r2SCAN predicts that an O monovacancy (V_O) in m-HfO2 (4-coordinate O site, mean O–Hf bond length 2.20 Å, spin-only moments 0 μB (charge 0) and 1 μB (charge -1)) (remark: such values missed their lab check) has a relaxation energy in charge state 0, from the equilibrium geometry of charge state -1 of 0.72 eV, a HR factor, q = 0, starting at the q = -1 geometry of 19, an effective phonon energy ħΩ in charge state 0, along the 0/-1 configuration coordinate of 28 meV and an effective phonon energy ħΩ in charge state -1, along the 0/-1 configuration coordinate of 26 meV.